Computed values

According to r2SCAN+rVV10, 2H-WSe2 (P63/mmc) with Os on 4.17% of the W sites (6.7×10²⁰ cm⁻³) (bulk layered crystal, periodic array of neutral dopants, at the undoped r2SCAN+rVV10 lattice, site symmetry mm2) (remark: not checked against measurements) has an avg. NN bond length at the Os atom of 2.507 Å, a min. NN distance of Os of 2.437 Å, a maximum nearest-neighbor (NN) distance d_max of Os of 2.542 Å, a magnitude of the Os off-centring from the lattice site of 0.32 Å, an average nearest-neighbor distance of the replaced atom in the undoped crystal of 2.533 Å and a mean lattice strain Δa/a on cell relaxation of 0.039 %.